Simulation summary

amorphous In-Ga-Zn-O (In:Ga:Zn = 1:2:1), O atom (bonded to 3 Ga at 1.88 to 1.90 Å), undefected host, quenched structure no. 4 | r2SCAN with semicore states (remark: such values missed their lab check; a learned potential made the glass) | oxygen-17 quadrupolar coupling C_Q: 4.59 MHz
Mo-doped β-Ga2O3 (C2/m, 1.67% of Ga sites substituted, 6.3×10²⁰ cm⁻³), neutral dopant in a periodic supercell, site coordinated by 6 O, undoped r2SCAN lattice parameters, without SOC | LAK on r2SCAN geometries (remark: not checked against measurements; one dopant per cell can't show mixed charge states) | number of free charge carriers in the host bands per impurity atom: 0.00
amorphous In-Ga-Zn-O (In:Ga:Zn = 1:1:2), In atom (neighbours O at 2.10, 2.19, 2.21 and 2.24 Å; nearest metal Zn at 3.06 Å; 2.08 Å from the defect) with the most spin in its sphere at an O vacancy (charge +1; the missing O was bonded to 2 In and 1 Ga; nearest metals In at 2.1 Å, Ga at 2.5 Å, In at 2.6 Å, Zn at 3.1 Å and In at 4.0 Å) | DFT-r2SCAN (remark: not checked against measurements; a learned potential made the glass; this method's Ga and In couplings were 30 to 70% too small in two measured radicals; the isotropic part lacks core polarization; this form is never the stable one in HSE06) | ¹¹⁵In isotropic hyperfine coupling constant: 4756 MHz | principal hyperfine parameter A_ii of ¹¹⁵In (smallest in magnitude): 4678 MHz | principal ¹¹⁵In hyperfine coupling constant of intermediate magnitude: 4688 MHz | strongest principal hyperfine coupling to the indium-115 nucleus: 4903 MHz
step in which adsorbed CHNC(CH3)NC and adsorbed O react to give adsorbed CNC(CH3)NC and adsorbed OH on Ru(0001) | harmonic transition-state theory on rev-vdW-DF2 (remark: this method missed its lab check on barriers) | 200 °C forward rate constant per site at unit coverages, log10(k/s⁻¹): -2.9 | 300 °C forward rate constant per site at unit coverages, log10(k/s⁻¹): -0.1 | 400 °C forward rate constant per site at unit coverages, log10(k/s⁻¹): 1.9 | 300 °C reverse rate constant per site at unit coverages, log10(k/s⁻¹): 2.7
the gas-phase dissociative electron attachment e⁻ + AsO(OH) → AsO + OH⁻ | CCSD(T)//ωB97X-D3(BJ) (remark: not checked against measurements) | thermochemical threshold at 0 K: 2.16 eV
free-standing (100) slab of antipolar orthorhombic (Pbca) HfO2 with 6 cation layers, indices referred to a 10.0 × 5.2 × 5.0 Å cell, 1 × (2 N substituting for 3 O) per 26 Å² surface cell on each side | one-shot HSE06 on r2SCAN+rVV10 orbitals and geometries (remark: not checked against measurements; the k-mesh can miss a band edge) | E_vac − E_CBM(bulk) averaged over both faces: 2.26 eV
free pair of neutral chromium and antimony atoms, lowest-lying state found, measured from the free-atom dissociation limit | scalar-relativistic ωB97M-V (remark: not checked against measurements) | interatomic potential at 0.7 Å: 620.1 eV | interatomic potential at 0.8 Å: 385.2 eV | interatomic potential at 0.9 Å: 251.5 eV | interatomic potential at 1 Å: 167.0 eV | interatomic potential at 1.1 Å: 110.7 eV | interatomic potential at 1.2 Å: 72.93 eV
the reaction C2H6* → 2 CH3* on Si-terminated C54-TiSi2(111) | rev-vdW-DF2 (remark: this method missed its lab check) | E_TS − E_IS, with the adsorbed reactant as initial state: 2.55 eV | apparent activation energy relative to the gas-phase reactant: 2.34 eV
TS(ReF6 + H → ReF5 + HF, gas-phase abstraction), via the spin-triplet route | ωB97X-D3(BJ) | breaking Re–F bond length: 1.88 Å | breaking-bond Re-F MBO: 0.89 | incipient H–F bond distance: 1.66 Å | Mayer bond order of the forming H-F bond: 0.09
gaseous BCl(OH), name: chloro(hydroxo)boron | B2GP-PLYP-D3(BJ)//ωB97X-D3(BJ) (remark: not checked against measurements) | first vertical ionization energy: 8.68 eV | adiabatic ionization energy (AIE): 7.03 eV | vertical electron affinity EA_v: 0.41 eV | EA (adiabatic, anion made up of loosely associated fragments): 1.91 eV | E(neutral) − E(anion) at the optimised anion geometry (weakly bound fragments): 4.54 eV
the aqueous cleavage of the Ge-H bond of Ge(SiH3)2F-H (a cluster model of SiGe) by water, 3 further explicit waters, in pure water, associative path | ωB97M-V/SMD//B3LYP-D4 (remark: this method missed its lab check) | Gibbs free energy of the reactant complex relative to the separated reactants at 25 °C: 16.0 kJ/mol | G_rel of the intermediate (adduct, 25 °C, separated reactants as reference): 14.0 kJ/mol | relative Gibbs free energy of transition state 2 at 25 °C (Ge–H bond cleavage plus 4 H transfers, separated reactants = 0): 135.5 kJ/mol | ΔG(separated reactants → product complex) at 25 °C: 3.1 kJ/mol
amorphous SiO2 of low density, one HF molecule, at one cell's bottleneck, in a ring of 13 Si and 13 O atoms, centred 2.92 Å from the nearest atom of the undisturbed glass, closest contact H to O 2.60 Å, at the transition state | r2SCAN+rVV10 (remark: the glass is a bond-switching model; a lower path may be missing) | ω_harm of the guest (highest mode, fixed host): 4050 cm-1 | guest harm. vib. freq. (2nd highest, glass fixed): 230 cm-1 | 3rd highest harmonic normal-mode frequency of the gas species with the glass network fixed: 100 cm-1 | 4th largest harmonic wavenumber of the guest species with the host immobilized: 70 cm-1 | 5th largest harmonic wavenumber of the guest species with the host immobilized: 50 cm-1
anatase TiO2 with 1 Ba for Ti and 2 Ta for Ti in 16 formula units, lowest arrangement found, stress-free, space group P1, the ideal anatase cell's axes a ≤ b | r2SCAN+rVV10 (remark: not checked against measurements; includes local shifts around the defects) | mean Ti polar displacement along the a axis: 0.018 Å | site-averaged Ti polar displacement δ_b: 0.018 Å | mean polar off-centring of titanium along the c axis: 0.005 Å
gas-phase dissociative attachment (e + ZrF(OH) → OH⁻ + ZrF) | CCSD(T)//ωB97X-D3(BJ) (remark: not checked against measurements; a ground state's spin is unsure) | thermochemical threshold at 0 K: 3.61 eV
bare m-ZrO2(-111) surface, C atom (in C5H7O2; bonded to H and 2 C) of reacted acetylacetone (enol) (split into C5H7O2 (on Zr) and H (on O)), surface coverage 0.75 nm⁻² | PBEsol ΔSCF on r2SCAN+rVV10 geometries (remark: its lab check passed, but had no case like this; other products may be lower) | C 1s XPS binding energy referred to the vacuum level of the surface before adsorption and calibrated to a single measured peak: 289.46 eV
bare Cu(111), reaction RuO4 → RuO3* + O* at a full inhibitor layer of iodoethane (bound by EtI → C2H5* + I*; 2.7 per nm²), less one molecule per cell,, 1.48 nm² cell | r2SCAN+rVV10 (remark: not checked against measurements) | transition-state level, with the zero of energy at the separated reactants: -3.06 eV | activation barrier relative to the adsorbed state: 0.68 eV | ΔE_TS, inhibited minus uninhibited surface, each at its best site: -0.25 eV | reaction energy with the products still adsorbed, referenced to the separated reactants: -3.26 eV
sinoite (N2OSi2), missing N atom neighboring O on the N site (v_N–O_N), charge +1, spin 1/2, about C1 symmetry, nucleus: O with 2 Si at 1.62 to 1.65 Å, 3.94 Å from the atom with the most spin | r2SCAN on HSE06 geometries (remark: this charge is never the stable one) | C_Q(¹⁷O): -5.32 MHz | net spin within the atom's Voronoi cell: 0.019 electrons
Al/Ta co-doped tetragonal HfO2 (P42/nmc) with 6.25% Al and 6.25% Ta on the cation sites, -2% biaxial strain relative to the polar phase's (001) plane, lowest-energy orientation for this phase, one Hf28Al2Ta2O64 SQS cell | DFT-PBEsol (remark: not checked against measurements; the tetragonal cell is distorted, and is tetragonal only on average) | computed band-gap energy (counting any defect levels): 3.80 eV
amorphous In-Zn oxide (In:Zn = 1:1), In atom (neighbours O at 2.07, 2.09, 2.10 and 2.23 Å; H at 1.95 Å; nearest metal In at 3.11 Å; 1.95 Å from the defect) at interstitial H (charge -1; as H on metal; nearest metals In at 2.0 Å, In at 2.0 Å, Zn at 2.8 Å, In at 2.9 Å and In at 3.8 Å) | LAK on r2SCAN geometries (remark: such values missed their lab check, which had only other elements; a learned potential made the glass; usually not the lowest form at this charge) | nuclear quadrupole interaction constant C_Q(¹¹⁵In): -151 MHz | quadrupole asymmetry parameter η: 0.69
substrate-free HfO2 film 6 cation layers thick, cut parallel to the (-111) plane of the monoclinic P21/c crystal, 2×1 cell, bare, doped with 1 Si for Hf per 87 Å² cell, dopants in the second cation layer | LDA on r2SCAN+rVV10 geometries (remark: not checked against measurements) | solution energy with α-cristobalite consumed and monoclinic HfO2 released: 1.796 eV per Si | doping-induced change in the vacuum level difference (dopant-side surface minus opposite surface): -0.05 eV
[TiO(NH3)(H2O)4]²⁺ complex in water, singlet octahedral complex | ωB97M-V/SMD//B3LYP-D4 with no outer waters | partial charge on Ti from IAO population analysis: 1.44 e | intrinsic atomic orbital charge on the ammonia ligand: 0.27 e | average net charge per water ligand from IAO population analysis: 0.21 e | oxo ligand charge (IAO): -0.55 e | IAO charge on the most positive H: 0.458 e
process e⁻ + Pt(CO)2(PH3) → Pt(CO)2⁻ + PH3 (DEA, gas phase) | r2SCAN-D4//ωB97X-D3(BJ) (remark: not checked against measurements) | thermochemical threshold at 0 K: -0.15 eV
surface-hydroxylated (0001) α-Al2O3 (areal density of bridging OH = 15.3 nm⁻²), I atom (in H2ISi; bonded to Si; accepting an H bond from O) of the adsorbed product of the step O-H* + SiH2I2 → O-SiH2I* + HI, surface coverage 0.73 nm⁻² | HSE06 ΔSCF on r2SCAN+rVV10 geometries (remark: its lab check passed, but had no case like this; the product may have lower forms) | I 3d5/2 XPS binding energy referred to the vacuum level of the surface before adsorption and calibrated to a single measured peak: 624.28 eV
the aqueous equilibrium [CuF3(H2O)]⁻ + F⁻ ⇌ [CuF4]²⁻ + H2O | r2SCAN-D4/SMD//B3LYP-D4 with no outer waters (remark: the same calculation in ωB97M-V/SMD missed its lab check; the method's mean absolute error on like measurements is 8.8 log units) | log10 of the association constant at 25 °C: 7.7